Formula, Space group, Case, Theory, Remark, Result
bismuth tantalum selenide (BiTaSe4), P-6m2, +1.5% biaxial strain in the (0001) plane, rev-vdW-DF2, -, "near-Fermi-level density of states (DOS, window half-width ≈ 0.2 eV) 0.782 states/eV per atom"
platinum palladium nickel silicide (PtPd2NiSi4), Pm, +0.75% biaxial strain in the (001) plane, DFT-r2SCAN, -, "near-Fermi-level density of states (DOS, window half-width ≈ 0.2 eV) 0.266 states/eV per atom"
platinum palladium silicide (PtPd3Si4), R3, on the lattice of PtNi3Si4, DFT-r2SCAN, -, "near-Fermi-level density of states (DOS, window half-width ≈ 0.2 eV) 0.325 states/eV per atom"
B1 vanadium(IV) carbide, -, at 10 GPa, DFT (LDA), -, "near-Fermi-level density of states (DOS, window half-width ≈ 0.2 eV) 0.511 states/eV per atom; average Fermi velocity 5.021 10⁵ m/s"
Ge7C, P3m1, -, GFN1-xTB (tight binding), -, "near-Fermi-level density of states (DOS, window half-width ≈ 0.2 eV) 0.124 states/eV per atom; C11 86.15 GPa; C12 118.5 GPa; C13 56.37 GPa; C33 158.0 GPa; C44 22.92 GPa"
ZrRuN2, P-3m1, -, DFT-PBE, -, "near-Fermi-level density of states (DOS, window half-width ≈ 0.2 eV) 0.698 states/eV per atom"
RuOCl2, -, "sheet, +1% biaxial strain in its plane", DFT-PBE, -, "near-Fermi-level density of states (DOS, window half-width ≈ 0.2 eV) 0.271 states/eV per atom; strain-induced change in total energy 2.887 meV/atom; mean in-plane 2D stress (positive = tensile) 1.523 N/m"
NbTaCN, Cm, -, DFT-r2SCAN, -, "near-Fermi-level density of states (DOS, window half-width ≈ 0.2 eV) 0.514 states/eV per atom; average Fermi velocity 3.440 10⁵ m/s"
intermetallic CrFeNiZn, P4mm, -, PW91, -, "near-Fermi-level density of states (DOS, window half-width ≈ 0.2 eV) 0.936 states/eV per atom; average Fermi velocity 2.362 10⁵ m/s; electron spin polarization in an energy window around EF -23.18 %; maximum site-projected spin moment 3.329 μ_B"
PtNi5Si3, Amm2, +1.2% biaxial strain in the (001) plane, DFT-PBE, -, "near-Fermi-level density of states (DOS, window half-width ≈ 0.2 eV) 0.268 states/eV per atom"
Ge5C3, P3m1, -, GFN1-xTB (tight binding), -, "near-Fermi-level density of states (DOS, window half-width ≈ 0.2 eV) 0.238 states/eV per atom; Hill-averaged shear modulus GH 23.71 GPa; Hill-averaged Young's modulus 64.13 GPa; C11 202.2 GPa; C12 112.7 GPa; C13 18.24 GPa"
intermetallic Ru3Ni, P-6m2, +2% biaxial strain in the (0001) plane, DFT-PBE, -, "near-Fermi-level density of states (DOS, window half-width ≈ 0.2 eV) 1.041 states/eV per atom; average Fermi velocity 3.907 10⁵ m/s; strain-induced change in total energy 17.94 meV/atom; average in-plane normal stress (+ tensile, − compressive) 10.38 GPa"
bismuth ruthenium iron oxide (Bi2RuFeO6), Pmm2, -, DFT-PBE, doubtful, "near-Fermi-level density of states (DOS, window half-width ≈ 0.2 eV) 0.373 states/eV per atom; electron spin polarization in an energy window around EF -66.55 %; maximum site-projected spin moment 3.565 μ_B"
copper monoxide, P6_3mc, -, DFT-PBEsol, -, "near-Fermi-level density of states (DOS, window half-width ≈ 0.2 eV) 1.113 states/eV per atom; average Fermi velocity 2.293 10⁵ m/s"
tantalum niobium molybdenum phosphide (TaNbMo2P4), P3m1, +5.4% shear strain between [1-100] and [0001], AM05, -, "near-Fermi-level density of states (DOS, window half-width ≈ 0.2 eV) 0.433 states/eV per atom; strain-induced change in total energy 26.81 meV/atom; shear stress component 10.73 GPa"
HfTa2NbC4, Cmmm, +1.5% uniaxial strain along [100], DFT-PBEsol, -, "near-Fermi-level density of states (DOS, window half-width ≈ 0.2 eV) 0.311 states/eV per atom"
Sn5SSe4, Immm, on the lattice of Ge5SSe4, DFT (LDA), -, "near-Fermi-level density of states (DOS, window half-width ≈ 0.2 eV) 0.076 states/eV per atom"
NiCoGeSi, Pmm2, +2.4% uniaxial strain along [001], WC, -, "near-Fermi-level density of states (DOS, window half-width ≈ 0.2 eV) 0.520 states/eV per atom; average Fermi velocity 3.131 10⁵ m/s"
gold indium antimonide (Au2InSb), P2_1/m, on the lattice of Ni2InSb, DFT-PBE, doubtful, "near-Fermi-level density of states (DOS, window half-width ≈ 0.2 eV) 0.367 states/eV per atom"
vanadium titanium telluride (VTiTe4), P2/m, -, rVV10, -, "near-Fermi-level density of states (DOS, window half-width ≈ 0.2 eV) 0.584 states/eV per atom; electron spin polarization in an energy window around EF 54.71 %; maximum site-projected spin moment 1.375 μ_B"
intermetallic Fe2Co3Ni3, P4mm, -, DFT-PBEsol, -, "near-Fermi-level density of states (DOS, window half-width ≈ 0.2 eV) 0.811 states/eV per atom; electron spin polarization in an energy window around EF -61.96 %; maximum site-projected spin moment 2.775 μ_B"
lead silicide (Pb3Si5), Pmm2, "+2% biaxial strain in the (001) plane, other dimensions held", DFT-PBE, -, "near-Fermi-level density of states (DOS, window half-width ≈ 0.2 eV) 0.235 states/eV per atom; strain-induced change in total energy 7.097 meV/atom; average in-plane normal stress (+ tensile, − compressive) 2.007 GPa"
intermetallic ZnAl2, P-3m1, -, DFT-PBEsol, -, "near-Fermi-level density of states (DOS, window half-width ≈ 0.2 eV) 0.349 states/eV per atom; average Fermi velocity 12.82 10⁵ m/s"
intermetallic NiZnInBi, P3m1, +1% biaxial strain in the (0001) plane, DFT-PBEsol, -, "near-Fermi-level density of states (DOS, window half-width ≈ 0.2 eV) 0.398 states/eV per atom; average Fermi velocity 8.098 10⁵ m/s; strain-induced change in total energy 1.666 meV/atom; average in-plane normal stress (+ tensile, − compressive) 1.443 GPa"
strontium titanium ruthenium oxide (Sr2TiRuO6), I4/m, -, DFT-PBEsol, -, "near-Fermi-level density of states (DOS, window half-width ≈ 0.2 eV) 0.286 states/eV per atom; electron spin polarization in an energy window around EF -49.47 %; maximum site-projected spin moment 1.328 μ_B"
BSb3As4, Amm2, on the lattice of BAl3As4, PBEsol+D3, -, "near-Fermi-level density of states (DOS, window half-width ≈ 0.2 eV) 0.376 states/eV per atom"
Ta2Nb3N5, R-3m, at 20 GPa, optB88-vdW, -, "near-Fermi-level density of states (DOS, window half-width ≈ 0.2 eV) 0.430 states/eV per atom"
intermetallic PdCo7, Fmmm, -, rev-vdW-DF2, -, "near-Fermi-level density of states (DOS, window half-width ≈ 0.2 eV) 1.130 states/eV per atom; electron spin polarization in an energy window around EF -73.68 %; maximum site-projected spin moment 1.662 μ_B"
Rb2CdHfSe4, P-6m2, +1.5% biaxial strain in the (0001) plane, SCAN, doubtful, "near-Fermi-level density of states (DOS, window half-width ≈ 0.2 eV) 0.550 states/eV per atom"
intermetallic CoCuSn2, P-3m1, "-1.5% biaxial strain in the (11-20) plane, other dimensions held", WC, -, "near-Fermi-level density of states (DOS, window half-width ≈ 0.2 eV) 0.619 states/eV per atom; average Fermi velocity 5.579 10⁵ m/s"
Ti2AlN, P63/mmc, -1% biaxial strain in the (0001) plane, DFT-r2SCAN, -, "near-Fermi-level density of states (DOS, window half-width ≈ 0.2 eV) 0.440 states/eV per atom"
Sn4GeSi3, Pm, -, LAK, -, "near-Fermi-level density of states (DOS, window half-width ≈ 0.2 eV) 0.037 states/eV per atom"